DFT results

[r²SCAN+D3(BJ)] C6H14O5 (C2), at 6 GPa (remark: doubtful): hole mass (harmonic mean over directions) = 1.798 m_e
[MACE-MPA-0 (machine-learned potential)] K2Te5 (C2/m): bulk modulus = 12 GPa
[PBEsol] CoPtGe8 (C222): density of states within about 0.2 eV of the Fermi level = 0.386 states/eV per atom
[PBEsol] CsScS2 (R-3m): energy of formation = -1.75 eV per atom
[HSE06+BSE] C6H8Ga2O4 (P-1): binding energy of the lowest direct exciton = 1.032 eV, energy of the lowest bright exciton = 3.475 eV, refractive index at 589 nm with excitons = 1.959
[PBEsol] Li6UO6 (R-3m), +3% uniaxial strain along [1-100] (remark: without LO-TO splitting): top optical phonon = 702 cm⁻¹
[PBEsol] Mn2O3 (R-3), -3% biaxial strain in the (0001) plane, other dimensions held (remark: doubtful: two programs disagree under PBEsol): energy relative to the unstrained cell = 6.087 meV/atom
[vdW-DF-cx] TiWS2Se2 (P-3m1): volume = 18.8 Å³ per atom
[mBJ] Na2AgTl3S6 (C2/m), +2.25% biaxial strain in the (001) plane: computed band gap = 0.89 eV
[PBEsol] ordered Hf0.5Ti1.5CoAu (Cm): volume = 15.4 Å³ per atom
[PET-OMAD-S (machine-learned potential)] ordered MgAs0.5P3.5 (P1), -1% uniaxial strain along [001]: energy relative to the unstrained cell = 0.676 meV/atom, uniaxial stress, positive in tension = -1.054 GPa
[LDA] PdAl2 (Fm-3m): density of states within about 0.2 eV of the Fermi level = 0.380 states/eV per atom, mean Fermi velocity = 10.63 10⁵ m/s, shear modulus (Hill average) = 38.75 GPa, Young's modulus (Hill average) = 105.5 GPa, elastic constant C11 = 170.5 GPa, elastic constant C12 = 103.9 GPa
[MACE-MPA-0 (machine-learned potential)] Mo2ZrS4Te2 (P-3m1) (remark: doubtful: it includes the strain energy of another functional's geometry): energy of formation = -0.69 eV per atom
[PBEsol] MnHgBr2 (C2/m): mean distance from the Br site to its 3 nearest neighbours = 2.645 Å
[r²SCAN+rVV10] KAgF3 (Pm-3m) (remark: doubtful: it includes the strain energy of another functional's geometry): energy of formation = -2.09 eV per atom
[SevenNet-l3i5 (machine-learned potential)] MgCd2Zn3Te6 (P3m1): volume = 32.7 Å³ per atom
[SevenNet-0 (machine-learned potential)] Mg7S3Te4 (R3m): bulk modulus = 40 GPa
[GFN1-xTB (tight binding)] In4GaN5 (I4/m), +1.6% uniaxial strain along [100], other dimensions held: energy relative to the unstrained cell = 2.646 meV/atom, uniaxial stress, positive in tension = 3.664 GPa
[PET-OMat-S (machine-learned potential)] LaYMgAl (P4mm): lowest optical phonon at the zone centre (negative if imaginary) = 87.78 cm⁻¹
[HSE06] Ag2SnSSe2 (Cmc2_1), +3.38% shear strain between [010] and [100]: mean distance to the nearest neighbour = 2.526 Å, shortest distance from Ag to its first shell of neighbours = 2.603 Å, longest distance from Ag to its first shell of neighbours = 2.718 Å
[PBEsol] Ca4ZnTe5 (R-3m): energy of formation = -1.31 eV per atom
[HSE06] NbP2 (C2/m), -3% biaxial strain in the (010) plane: energy relative to the unstrained cell = 40.95 meV/atom, mean in-plane stress, positive in tension = -13.70 GPa
[OFR2] Ir3Co (I4/mmm), +1% uniaxial strain along [001]: density of states within about 0.2 eV of the Fermi level = 1.125 states/eV per atom, mean Fermi velocity = 4.342 10⁵ m/s, spin polarisation near the Fermi level = 2.00 %, largest spin moment on one atom = 1.370 μB
[r2SCAN] RuCoSi (P4/nmm), +1.5% biaxial strain in the (001) plane: net moment = 0.50 μB per atom